Computed values

| crystal | space group | system | method | remark | result |
|---|---|---|---|---|---|
| Al6Cu2Ru | Cmmm, no. 65 | - | PBE | doubtful: it includes the strain energy of another functional's geometry | energy relative to the I4/mmm order -2.582 meV/atom |
| HfGeO4 | Cmmm | - | PBE | without LO-TO splitting | highest zone-center phonon frequency 774 cm-1 |
| GeSc2SeTe3 | Imm2 | - | PBEsol | - | formation energy -0.90 eV/atom |
| LuNaH2F2 | R3m | - | PBE+D3(BJ) | - | formation energy -2.03 eV/atom |
| AlGaIn2As4 | R3m, no. 160 | - | PBEsol | - | lattice constant a 4.162 Å; lattice constant c 40.78 Å; density 5.098 g/cm³; mean distance to the nearest neighbour 2.513 Å |
| fluorite-type Sn2Pt | - | - | LDA | without LO-TO splitting | highest zone-center phonon frequency 146 cm-1 |
| ordered HgS0.75Te0.25 | I-42m, no. 121 | Fmm2 order | PBEsol | - | density 7.724 g/cm³; mean distance to the nearest neighbour 2.584 Å; lattice constant a 6.049 Å; lattice constant c 24.12 Å |
| Hf5CAs4 | R-3m, no. 166 | - | PBEsol | - | calculated band gap 0.00 eV |